| formula | case | theory | remark | result |
|---|---|---|---|---|
| *CNH2 → *CNH + *H over Ir(111) | - | optB88-vdW//rev-vdW-DF2 | not checked against measurements | energy of reaction with all species adsorbed separately 0.40 eV |
| bond-breaking step that turns adsorbed AlCl2F into adsorbed AlClF plus chlorine adatom on Al/Rh-terminated RhAl(110) | - | rev-vdW-DF2 | this method puts whole depositions too far uphill | energy of reaction with all species adsorbed separately -0.12 eV |
| clean Si(001)-(2×1) apart from the reaction site | reaction F* + H* → HF(g) (recombinative desorption) at the two atoms of one dimer (Ge-F and Ge-H), 2.36 nm² cell | r²SCAN+rVV10 | not checked against measurements | reaction energy including product desorption 1.65 eV; ΔE_rxn (adsorbed products, before desorption) 1.34 eV; desorption energy of the gas-phase product 0.30 eV |
| amorphous Si3N4 surface with 4.3 NH2 nm⁻² and 4.3 NH nm⁻² | reaction N-H* + BCl3 → N-BCl2* + HCl, 1.16 nm² cell | rev-vdW-DF2//r²SCAN+rVV10 | not checked against measurements; its edge-sharing tetrahedra may be unusually reactive; one patch of a glass that a learned potential made; the slab has a lower form | net reaction energy with reactants and products at infinite separation -0.52 eV |
| RhCl3* + Si* → RhCl2* + SiCl* step on the (111) surface of Rh | - | optB88-vdW//rev-vdW-DF2 | this method puts whole depositions too far uphill | energy of reaction with all species adsorbed separately -0.36 eV |
| loss of one H atom from adsorbed CH3OH to the surface, forming CH2OH* and H*, on Al-terminated RuAl(100) | - | RPBE//rev-vdW-DF2 | not checked against measurements | energy of reaction with all species adsorbed separately -0.03 eV |
| *CH3CHCH2 → *CH2CHCH2 + *H over Mo(321) | - | RPBE//rev-vdW-DF2 | not checked against measurements | energy of reaction with all species adsorbed separately -0.82 eV |
| the reaction CH3C(CH2)CHC(CH2)(CH3)O* → CH3C(CH)CH2* + CH3C(CH2)O* on Ru(10-15) | - | optB88-vdW//rev-vdW-DF2 | not checked against measurements | energy of reaction with all species adsorbed separately -0.65 eV |
| amorphous Al2O3 with 7.2 OH/nm² | reaction O-H* + Mo(NMe2)4 → O-Mo(NMe2)3* + HNMe2 (Mo(NMe2)4 = tetrakis(dimethylamido)molybdenum), 1.11 nm² cell | HSE06-D3(BJ)//r²SCAN+rVV10 | not checked against measurements; a structure isn't fully relaxed; one patch of a glass that a learned potential made; the slab has a lower form | ΔE_rxn (separated reactants → adsorbed products) -1.31 eV; E_des of the gaseous product 0.50 eV |
| the reaction CH3N(C)CH2CH2N* → CH3NCH2CH2N* + C* on Al/Ni-terminated NiAl(110) | - | optB88-vdW//rev-vdW-DF2 | not checked against measurements | energy of reaction with all species adsorbed separately 0.05 eV |
| bare tetragonal W2N(001), of the β-Mo2N type | reaction H2 → H* + H* (on the surface's metal atoms), 1.46 nm² cell | optB88-vdW//r²SCAN+rVV10 | not checked against measurements; its electronic state is in doubt; the slab has a lower form | energy of the adsorbed products relative to the separated reactants, with surface annealing -1.13 eV |
| otherwise H-terminated GaN(0001) | reaction NH2* + H* → NH3(g) (recombinative desorption) at two neighbouring top atoms (B-NH2 and Ga-H), H on three top atoms in four, 1.05 nm² cell | HSE06-D3(BJ)//r²SCAN+rVV10 | not checked against measurements; the reference surface relaxed to a lower form | reaction energy including product desorption 2.27 eV; ΔE_rxn (adsorbed products, before desorption) 0.91 eV; desorption energy of the gas-phase product 1.36 eV |